Computed values

At the MACE-MPA-0 (machine-learned potential) level, an atomically thin sheet of TiSnSSe$_{3}$ (Pm) (1 layer) (remark: doubtful: it includes the strain energy of another functional's geometry) shows a formation energy from the elements of -0.71 eV/atom.
According to HSE, a neutral H interstitial in MgRuNiGa (Pmmm) (32-atom cell, from the pure elements) (remark: doubtful: it includes the strain energy of another functional's geometry) has a defect formation energy of -0.18 eV.
According to MACE-MPA-0 (machine-learned potential), Ta$_{5}$WTiC$_{7}$ (R3m) has a formation energy from the elements of -0.57 eV/atom.
According to BEEF-vdW, ZrWAg (P4/nmm) has a density of states within about 0.4 eV of the Fermi energy of 0.650 states/eV per atom.